DFT results

IrSbAs [P21/c], (001) surface, 5.9 Å film by DFT-r2SCAN → specific surface energy 1.21 J m-2
monoclinic Cd₂ZnMg₃Se₃Te₃ [#8] by DD-r2SCANH → computed VBM–CBM gap 2.55 eV
orthorhombic Zn₂MgSSe₂ [#44], As on the Se site (next to 4 Zn), 1 in 10 by DFT-PBEsol → total spin moment per cell 0.926 μ_B, maximum site-projected spin moment 0.200 μ_B
orthorhombic MoSi₃C₄ [#25], neutral Mo vacancy, 32-atom cell, from the pure elements by MS-PBEl (remark: doubtful: it includes the strain energy of another functional's geometry) → E_form 2.14 eV
triclinic gallium selenide (GaSe₂) [#2], atomically thin sheet, 4 layers by HSE06+D3 → avg. NN distance r_NN 2.378 angstrom, vertical height h between the lowest and highest atoms 19.05 angstrom, average interlayer spacing 5.374 angstrom
tetragonal chromous bromide [#136] by DFT-PBEsol (remark: doubtful: it relaxed to a cell whose proportions differ from the given one's by over 8%) → maximum site-projected spin moment 3.669 μ_B
orthorhombic magnesium cadmium mercury telluride (MgCdHg₃Te₅) [#44] by DFT-HSE06 → computed minimum direct band gap 0.775 eV
Ti2In2N [R-3m], (10-11) surface, 10.8 Å film by vdW-DF2 → work function 3.91 eV